Calculated properties

crystal	symmetry	system	theory	density of states within about 0.4 eV of the Fermi energy [states/eV per atom]
C8Ta5VW2	Cm, #8	neutral v_Ta (site 1 of 5), 48-atom supercell	r2SCAN meta-GGA	0.325